DFT results

DFT (r2SCAN) gives amorphous Ta₆₅Ni₃₅ (remark: a learned potential made the glass; this method failed its lab check) a total thermal conductivity at 300 K of 5.16 W/(m K), an electronic thermal conductivity at 300 K of 4.65 W/(m K) and a vibrational thermal conductivity at 300 K of 0.51 W/(m K).